DFT results

r2SCAN on r2SCAN+rVV10 geometries gives an F atom (in F5W; bonded to W, and to In of the surface; one of 2 alike) of reacted WF6 (split into F5W (on In and O) and F (on In)) on bare bixbyite In2O3(111) (coverage 0.56 per nm²) (remark: other products may be lower) a Bader charge of F (ground state) of -0.70 e, a Bader charge of F (with the core hole, counting its charge) of 0.00 e and an adsorbate's gain of Bader electrons with the core hole (which overstates the charge transfer) of 0.20.
r2SCAN on r2SCAN+rVV10 geometries predicts that an F atom (in F3S, which has no bond to the surface; bonded to S; F-S 1.57 Å; one of 2 alike) of reacted SF6 (split into F3S (with no bond to the surface), F (on In), F (on As) and F (on Ga)) on clean In0.5Ga0.5As(110) surface (0.69 nm⁻² coverage) (remark: the alloy is an ordered stand-in; other products may be lower) has a Bader charge of F (ground state) of -0.66 e and a range of the initial-state F 1s shifts over the like atoms (highest less lowest) of 0.34 eV.
r2SCAN gives F on O's site next to Hf on Al's site in α-Al2O3 in R-3c (charge -2, atom: F with 2 Al at 1.82 to 1.93 Å, 5 O at 2.16 to 2.36 Å and 1 Hf at 2.18 Å, part of the defect) a Bader charge of F (ground state) of -0.92 e.
r2SCAN on r2SCAN+rVV10 geometries gives an F atom (in C4F5; bonded to C; F-C 1.29 Å; one of 3 alike) of reacted octafluorocyclobutane (split into C4F5 (on N and Si) and 3 × F (on Si)) on pristine (0001) facet of β-phase Si3N4 (0.67 nm⁻² coverage) (remark: the surface is metastable, as it has a lower form; other products may be lower) a Bader charge of F (ground state) of -0.64 e, a Bader charge of F (with the core hole, counting its charge) of 0.07 e, an adsorbate's gain of Bader electrons with the core hole (which overstates the charge transfer) of 0.24 and a range of the initial-state F 1s shifts over the like atoms (highest less lowest) of 0.17 eV.
r2SCAN on r2SCAN+rVV10 geometries gives an F atom (in F2S, which has no bond to the surface; bonded to S; one of 2 alike) of reacted SF4 (split into F2S (with no bond to the surface) and 2 × F (on Si)) on Si(100)-(2×1), with one Cl on each dimer atom (coverage 0.85 per nm²) (remark: other products may be lower) a Bader charge of F (ground state) of -0.66 e.
r2SCAN on r2SCAN+rVV10 geometries gives an F atom (in F4Mo; bonded to Mo, and to Ga of the surface) of the adsorbed product of the step O-H* + O-MoF5* → (O)2MoF4* + HF (earlier: MoF6 binds at O-H and loses F as HF) on amorphous InGaZnO4 with 6.9 OH groups/nm² (0.86 nm⁻² coverage) (remark: one small patch, and a learned potential made the glass; the surface is metastable, as it has a lower form; the product may have lower forms) a Bader charge of F (ground state) of -0.72 e, a Bader charge of F (with the core hole, counting its charge) of 0.00 e and an adsorbate's gain of Bader electrons with the core hole (which overstates the charge transfer) of 0.25.
r2SCAN on r2SCAN+rVV10 geometries gives an F atom (bonded to C; one of 2 alike) of intact adsorbed CF3 on bare TiN(100) (coverage 0.86 per nm²) (remark: the hole is probably overscreened in this small cell) a Bader charge of F (with the core hole, counting its charge) of 0.01 e and an adsorbate's gain of Bader electrons with the core hole (which overstates the charge transfer) of 0.36.
r2SCAN on r2SCAN+rVV10 geometries predicts that an F atom (bonded to Ga of the surface; accepting an H bond from O) of reacted HF (split into F (on Ga) and H2O (with OH from the slab, with no bond to the surface)) on OH-terminated β-Ga2O3(010) with 5.8 terminal and 5.8 bridging hydroxyls per nm² (0.73 nm⁻² coverage) (remark: other products may be lower) has a Bader charge of F (ground state) of -0.77 e, a Bader charge of F (with the core hole, counting its charge) of 0.00 e and an adsorbate's gain of Bader electrons with the core hole (which overstates the charge transfer) of 0.23.
r2SCAN gives Ag on Zn's site next to F on O's site in wurtzite ZnO in P63mc (charge 0, atom: F with 3 Zn at 2.07 to 2.09 Å and 1 Ag at 2.55 Å, part of the defect) a Bader charge of F (ground state) of -0.80 e.
r2SCAN on r2SCAN+rVV10 geometries gives an F atom (in C5HF6O2; bonded to C; one of 6 alike) of reacted hexafluoroacetylacetone (enol) (split into C5HF6O2 (on Y) and H (on O)) on hydroxylated bixbyite Y2O3(111), with 3.1 bridging OH per nm² (coverage 0.52 per nm²) (remark: other products may be lower) a Bader charge of F (ground state) of -0.66 e, a Bader charge of F (with the core hole, counting its charge) of 0.07 e, an adsorbate's gain of Bader electrons with the core hole (which overstates the charge transfer) of 0.09 and a range of the initial-state F 1s shifts over the like atoms (highest less lowest) of 0.29 eV.
r2SCAN predicts that a single F atom inserted into amorphous Ti47N33O20 (single cell, highest saddle point on the lowest-barrier percolation path, Ti neighbors at 1.93, 1.98 and 2.41 Å) (remark: a learned potential made the glass) has a Bader charge of F of -0.80 e, a rough partial volume of F of 16.8 Å³, a change in the cell's magnetic moment on adding F of 0.50 μB and a largest displacement of a host atom (one of N) of 1.36 Å.
r2SCAN gives a single F atom inserted into amorphous TaN (single cell, lowest-energy site, Ta neighbors at 2.23, 2.31 and 2.33 Å) (remark: a most stable site has a host atom moved to another place, and a lower one may have been missed; a learned potential made the glass) a Bader charge of F of -0.80 e, a rough partial volume of F of 1.3 Å³ and a largest displacement of a host atom (one of N) of 1.83 Å.